First-principles data

compound, case, theory, remark, "relative energy of the parent bulk polymorph, referenced to bulk monoclinic P21/c [meV per cation]"
a free-standing (001) film of 6 cation layers cut from polar orthorhombic (Pca21) ZrO2, "polar axis c, with 1 × (O added as a peroxide) on each face per 27 Å² cell, faces named by its polarization as cut", LDA on r2SCAN+rVV10 geometries, not checked against measurements, 40.1